formula; symmetry; system; method; remark; result
amorphous-phase Si₄O₅N₂; -; one Ne atom; r2SCAN+rVV10; "not checked against measurements; a learned potential made the glass"; "dissolution energy at the most favourable site (referenced to the free gas, negative for binding, 5-cell median) -0.16 eV; solution energy E_sol including ZPE at the lowest-energy site (vs. the free gas, negative = bound, median of 5 cells) -0.15 eV"
GaN(101̄0) surface with every top-layer Ga capped by one NH₂ and every top-layer N capped by one H; -; "reaction N-GaMe2* + NH3 → N-GaMe(NH2)* + CH4 (co-reactant's ligand exchange; following N-H* + GaMe3 → N-GaMe2* + CH4; the grafted Ga is bonded to one N and one NH2 of the surface), A = 0.99 nm² per surface cell"; transition-state theory on rev-vdW-DF2//r2SCAN+rVV10; r2SCAN+rVV10 missed its lab check on barriers; "common logarithm of the barrier-crossing frequency per free site, in s⁻¹, from the gas at 1 Torr and 100 °C -16.8; common logarithm of the barrier-crossing frequency per free site, in s⁻¹, from the gas at 1 Torr and 200 °C -12.5; common logarithm of the barrier-crossing frequency per free site, in s⁻¹, from the gas at 1 Torr and 300 °C -9.7; common logarithm of the barrier-crossing frequency per free site, in s⁻¹, from the gas at 1 Torr and 400 °C -7.6; log10(k/s⁻¹) from the adsorbed state at 100 °C -11.7; log10(k/s⁻¹) from the adsorbed state at 200 °C -6.4"
a-SiO₂ surface at a free OH coverage of 1.4 per nm²; -; one impact of a neutral 35 eV Ar atom, incident along the normal, aimed at a point 0.1 Å from the highest Si atom, on a line that passes 1.28 Å from O at the top and 1.96 Å from H 0.1 Å above the top, slab at 0 K; r2SCAN molecular dynamics; "one trajectory, not a mean; a learned potential made the glass"; "deepest penetration of the argon projectile beneath the uppermost slab atom (negative if it stays above that atom) -0.22 Å; nearest approach of the impinging particle to any hydrogen atom 2.24 Å; nearest approach of the impinging particle to any oxygen atom 1.78 Å; nearest approach of the impinging particle to any silicon atom 1.49 Å; max. recoil energy (target O atoms) 7.66 eV; max. recoil energy (target Si atoms) 7.32 eV"
H-terminated Si(100)-(2×1) with one H per dimer atom; -; reaction Si-H* + HfCp(NMe2)3 → Si-NMe2* + HfH(C5H5)(NMe2)2 (ligand's swap with surface hydrogen), A = 1.18 nm² per surface cell; HSE06-D3(BJ)//r2SCAN+rVV10; "not checked against measurements; a lower path may exist"; "barrier height referenced to the adsorbed state 1.20 eV; ΔE‡ measured from the infinitely separated reactants 0.39 eV; reverse barrier from the adsorbed products 0.86 eV; energetic span δE, max(E_j − E_i) with state j after state i, desorption included 1.20 eV"
rutile germanium dioxide; -; substitutional Y impurity at the Ge site (Y_Ge), most favourable atomic arrangement for each defect charge; DD-r2SCAN; "the supercell may bias an open shell's anisotropy; not checked against measurements"; "rate of change of the formation energy with equibiaxial tensile strain in (001), charge +1, Fermi level at the top of the valence band -307 meV/%; formation energy change per unit tensile strain under [100] uniaxial stress, q = +1, E_F at the valence band maximum -80 meV/%"
Cu₂O(100) with 5.6 bridging OH/nm² (model of native copper oxide); -; "reaction CoCp2 → C10H9Co* + H* (by C-H scission; CoCp2 = bis(cyclopentadienyl)cobalt), lateral cell area 1.43 nm², under 10 Pa of gas"; transition-state theory on HSE06-D3(BJ)//r2SCAN+rVV10; "r2SCAN+rVV10 missed its lab check on sticking probabilities; a by-product's leaving isn't counted; a higher saddle may lie on the way; the product can fall back, so it assumes a further step that takes 1 s; with estimated vibrations"; "log10(net TOF / s⁻¹) at 150 °C, without competing reactions -8.3; log10(net TOF / s⁻¹) at 250 °C, without competing reactions -6.9; log10(net TOF / s⁻¹) at 350 °C, without competing reactions -7.0; log10(net TOF / s⁻¹) at 450 °C, without competing reactions -7.9"
intermediate in the addition RuO₄(g) + BH₃(g) → RuH(O)₃(BH₂O)(g); -; on the singlet surface, new bonds made with the old ones still present; ωB97M-V//ωB97X-D3(BJ) (ωB97X-V for some structures); not checked against measurements; H(298 K) − ΣH(free reactants, 298 K) -30.5 kJ/mol
a 6-atom W cluster on bare α-Al2O3(0001); -; unreacted with the surface; rev-vdW-DF2; "the same calculation in r2SCAN+rVV10 missed its lab check; the flat form isn't level"; energy of the heaped or upright form less the flat-lying form -0.45 eV
V_O near the interface of orthorhombic Hf₀.₅Zr₀.₅O₂ with its (100) face on amorphous SiO₂; -; 1.8 Å into the amorphous SiO2 from interface 1, total charge 0, reaction: Si-Si + H2 → Si-H + H-Si; HSE06 + transition-state theory with a kT/h prefactor; "one path at one site in one model; may include a change elsewhere in the stack; the products have a lower arrangement; not checked against measurements"; "log10(k_rev/s⁻¹) with zero-point energy correction at 125 °C -12.1; log10(k_rev/s⁻¹) with zero-point energy correction at 400 °C -1.6"
aqueous cleavage of the Si-Si bond of SiH3-SiH3 (a cluster model of silicon) by water (helped by F⁻); -; 1 M etchant, +3 explicit H2O, direct reaction, no adduct formed; PBE0-D3(BJ)/SMD//B3LYP-D4; this method missed its lab check; "ΔG of the reactant complex vs. separated reactants (25 °C) 31.2 kJ/mol; Gibbs free energy of the intermediate (bond cleaved, new group on the central atom) relative to the separated reactants at 25 °C 86.2 kJ/mol; relative Gibbs energy of TS2 (3 H transfers, 25 °C, separated reactants = 0) 87.3 kJ/mol; ΔG_PC relative to isolated reactants (T = 25 °C) -35.7 kJ/mol"
hydroxylated wurtzite ZnO(0001), with 5.6 bridging OH per nm²; -; "C atom (in C6H6N; bonded to N and 2 C) of the adsorbed product of the step OH* + aniline → NHPh* + H2O, coverage 0.92 per nm²"; r2SCAN+rVV10; "the slab has an unscreened polarization field; the product may have lower forms"; "C–N bond length 1.36 Å; interatomic distance between bonded C atoms 1.42 Å; Δz above the uppermost heavy atom of the adsorbate-free surface 1.5 Å"
dissociative (e,2e) reaction of gas-phase GeClI leading to neutral GeI and the Cl⁺ ion; -; -; B2GP-PLYP-D3(BJ)//ωB97X-D3(BJ); not checked against measurements; thermodynamic energy threshold E_thr at 0 K 16.80 eV
an isolated pair of neutral Se and Re atoms; -; lowest electronic state found, classical scattering by the repulsive part of the potential, by centre-of-mass energy; scalar-relativistic Hartree-Fock; not checked against measurements; "momentum transfer cross-section σ_mt at a collision energy of 100 eV 4.92 Å²; momentum transfer cross-section σ_mt at a collision energy of 300 eV 3.13 Å²; momentum transfer cross-section σ_mt at a collision energy of 1000 eV 1.75 Å²; momentum transfer cross-section σ_mt at a collision energy of 3000 eV 0.975 Å²"
wurtzite Al₀.₆₇Sc₀.₃₃N with 4.17% In on the cation sublattice; -; stress-free, one Al₃₀Sc₁₆In₂N₄₈ SQS, homogeneous ferroelectric reversal along the path through the layered-hexagonal nonpolar reference; r2SCAN+rVV10; -; "average anion displacement relative to the cations 1.068 Å; average effective charge carried by an anion during switching -3.02 e"
single Li atom on Se-deficient freestanding monolayer 1H-MoSe₂, one Se atom removed from the top surface; -; -; rev-vdW-DF2 on r2SCAN+rVV10 geometries; "the same calculation in r2SCAN+rVV10 missed its lab check; the top is a crossing of two electronic states"; "saddle-point energy for passing through, measured from the free-atom limit 1.39 eV; ΔE_TS for passing through the sheet (ref. adatom on pristine sheet) 2.80 eV"
orthorhombic Rh₂Si; Pnma; silicon-on-rhodium-site plus rhodium monovacancy pair; GGA-PBEsol; the same calculation in r2SCAN missed its lab check on diffusion in compounds; effective defect formation energy in the stoichiometric compound at 300 °C 3.92 eV